Computed values

r2SCAN gives BaSr2PbSb2O (space group I4mm) (remark: doubtful: the cell and its end members may not have kept one structure) an energy of mixing from BaSr3Sb2O and BaPb3Sb2O in the I4mm structure of -35.15 meV/atom.